{"formula": "LuSi", "sg": "Cmcm, no. 63", "xc": "RPBE + defect scattering theory", "remark": "not checked against measurements", "residual resistivity per at.% excess Lu in the dilute limit, with Si vacancies as the compensating defect [μΩ cm]": 119}